Calculated properties

crystal & symmetry & case & functional & remark & result \\
\hline
zinc-blende GaP & F$\bar{4}$3m & Cd$_{\mathrm{Ga}}$-Cd$_{\mathrm{Ga}}$ pair, charge -1, spin 1/2, about C2v symmetry, nucleus: P with 2 Ga at 2.30 Å and 2 Cd at 2.52 Å, with the most spin & r2SCAN on HSE06 geometries & - & N↑ − N↓ in the atom's Voronoi cell 0.286 electrons \\
monoclinic HfO$_{2}$ & - & S$_{\mathrm{O}}$-C$_{\mathrm{O}}$ pair, charge -1, spin 1/2, on the O site with 4 Hf at a mean 2.20 Å and the O site with 3 Hf at a mean 2.08 Å, about C1 symmetry, nucleus: Hf with 6 O at 2.08 to 2.31 Å and 1 C at 2.17 Å, 2.17 Å from the atom with the most spin & DD-PBE0 on HSE06 geometries & this charge is never the stable one & N↑ − N↓ in the atom's Voronoi cell 0.091 electrons \\
diamond cubic Si & - & F$_{\mathrm{i}}$-Se$_{\mathrm{Si}}$ pair, charge 0, spin 1/2, about Cs symmetry, nucleus: Si with 4 Si at 2.36 Å, 4.46 Å from the atom with the most spin, mean of 6 alike & DFT-HSE06 & probably depends on the cell's size; sensitive to the k-mesh & N↑ − N↓ in the atom's Voronoi cell 0.002 electrons; integrated s spin density inside the atomic PAW sphere 0.002 electrons \\
α-Al$_{2}$O$_{3}$ & - & Cu$_{\mathrm{i}}$-N$_{\mathrm{O}}$ pair, charge -1, spin 1/2, about C1 symmetry, nucleus: Cu with 1 N at 1.93 Å, 3 O at 2.01 to 2.29 Å and 2 Al at 2.12 to 2.25 Å, part of the defect, 2.12 Å from the atom with the most spin & DFT-HSE06 & this charge is never the stable one & N↑ − N↓ in the atom's Voronoi cell 0.239 electrons; integrated s spin density inside the atomic PAW sphere 0.096 electrons; spin-up minus spin-down p occupation in the atom's PAW sphere 0.040 electrons; d-orbital spin population in the atom's PAW sphere 0.008 electrons \\